DFT results

We ran r2SCAN on Li6BaZn2 [R-3m] and found that its volume is 23.0 A^3/atom.
When ZrHfSeS5 [Pm] is calculated with r2SCAN, the minimum directional electron effective mass is 0.09 m0, the electron density-of-states effective mass is 2.54 m0, the splitting between the lowest and next conduction bands at the conduction band minimum is 0.66 eV, the minimum energy separation to the next conduction band for states near the CBM is 0.55 eV, the effective hole mass mh* along the direction of smallest mass is 0.67 m0 and the largest principal effective mass of holes is 39.77 m0.